Simulation summary

## Pt2Te [C2/m], Pd substitutional on Pt (8-fold site), substitution level 1/24
PBEsol results
energy of substitution: -0.2 eV